Calculations on Cd2Zn3S4Se in I-4m2 (same cell size and shape as Mg2Zn3S4Se) with PBE0+SOC yield a calculated smallest direct gap of 3.033 eV.
With HSE06, we obtain for YTeBr in P4/nmm (same cell size and shape as YTeCl) a calculated smallest direct gap of 1.161 eV.
With evGW0@r2SCAN, we obtain for ScGa2Al2N5 (scandium gallium aluminum nitride) in R3m a calculated smallest direct gap of 3.953 eV.
Calculations on ScTaO4 in Cmmm with HISS yield a calculated smallest direct gap of 5.098 eV, a hole mass (harmonic mean over directions) of 1.830 m_e, a shear modulus (Hill average) of 110.5 GPa, a Young's modulus (Hill average) of 283.9 GPa, a Poisson's ratio (Hill average) of 0.285 and a longitudinal speed of sound in a polycrystal of 7.327 km/s.
With M05-2X, we obtain for Ca3SnSe4 (calcium tin selenide) in Cmmm a calculated smallest direct gap of 4.700 eV.
Calculations on AgNCO in Cmcm (+2% biaxial strain in the (100) plane, other dimensions held) with M11-L yield a calculated smallest direct gap of 2.736 eV.
With DD-RSH-CAM, we obtain for CdTe (cadmium telluride) ((110) in-plane biaxial strain of +2%) a calculated smallest direct gap of 1.507 eV. When unstrained CdTe (F-43m) is measured, the band gap is 1.44 eV (298 K).
Calculations on MgZnSe2 (magnesium zinc selenide) in R-3m with HSE06 yield a calculated smallest direct gap of 1.576 eV, a shear modulus (Hill average) of 33.10 GPa, a Young's modulus (Hill average) of 86.12 GPa, an elastic constant C11 of 125.2 GPa, an elastic constant C12 of 51.17 GPa and an elastic constant C13 of 40.23 GPa.
With HSE06, we obtain for Sr4ZnO5 (strontium zinc oxide) in I4/mmm a calculated smallest direct gap of 3.878 eV.
With HSE06, we obtain for CdHfO3 in Cmcm a calculated smallest direct gap of 4.234 eV.
Calculations on ScInAl2N4 in P2/m with r²SCAN yield a calculated smallest direct gap of 2.337 eV.
With HSE06, we obtain for LiRbNa2S2 (lithium rubidium sodium sulfide) in P4mm a calculated smallest direct gap of 2.996 eV.
With r2SCAN+D3(BJ), we obtain for SrOCl in C2/m (same cell size and shape as CaOCl) a calculated smallest direct gap of 3.751 eV.
With HSE06, we obtain for SrCaYAgSe4 in P2/m ((001) in-plane biaxial strain of -1.6%) a calculated smallest direct gap of 2.156 eV.
With HSE06, we obtain for RaInO6I in P312 (same cell size and shape as RaAlO6I) a calculated smallest direct gap of 4.662 eV.
With HSE06, we obtain for Rb2PdAsP in P2_1/m ((001) in-plane biaxial strain of -2.4%) a calculated smallest direct gap of 1.716 eV.
Calculations on RbKLi2Se2 (rubidium potassium lithium selenide) in P4mm ((110) in-plane biaxial strain of +1.5%) with HSE06 yield a calculated smallest direct gap of 3.269 eV.
Calculations on AcBr2I in Cmcm (under uniaxial strain of +2% in the [010] direction) with vdW-DF-cx yield a calculated smallest direct gap of 2.934 eV.
With HSE06, we obtain for RbCu3S2 (rubidium copper sulfide) in C2/m a calculated smallest direct gap of 1.571 eV.
With rev-vdW-DF2, we obtain for Hf2TiSiO8 in I-4m2 (at a pressure of 9 GPa) a calculated smallest direct gap of 3.821 eV.
Calculations on AlScO3 in P21/m with evGW0@r2SCAN yield a calculated smallest direct gap of 7.300 eV.
With MS2, we obtain for vacancy-ordered double perovskite Rb2TeBr6 in Fm-3m a calculated smallest direct gap of 2.433 eV.
With r2SCAN+SOC, we obtain for NaScIn2Cl6 (sodium scandium indium chloride) in R3 a calculated smallest direct gap of 3.370 eV.
Calculations on Mg2CdZn2Se5 (magnesium cadmium zinc selenide) in R3m ((0001) in-plane biaxial strain of +1%) with DD-r2SCANH yield a calculated smallest direct gap of 2.752 eV.
Calculations on TiSiC2 in P-4m2 (at 3 GPa) with r²SCAN yield a calculated smallest direct gap of 0.813 eV.
With r²SCAN, we obtain for LuGaSe2 in Pm a calculated smallest direct gap of 0.831 eV.
With HSE06, we obtain for YGeNO2 in Imma a calculated smallest direct gap of 2.949 eV and a hole mass (harmonic mean over directions) of 0.732 m_e.
With revTPSS, we obtain for Al3As2Sb in Pmn2_1 a calculated smallest direct gap of 0.700 eV.
With PBEsol, we obtain for MgCdZn3Te5 (magnesium cadmium zinc telluride) in R3m a calculated smallest direct gap of 1.062 eV.
With DD-RSH-CAM, we obtain for MgCdZnWO6 in R3 a calculated smallest direct gap of 5.548 eV.
Calculations on Ca4Mg2Sb3As in Cm with r²SCAN yield a calculated smallest direct gap of 1.536 eV.
Calculations on AuBiOSe in P4/nmm (same cell size and shape as AgBiOSe) with HSE06+D3(BJ) yield a calculated smallest direct gap of 1.057 eV.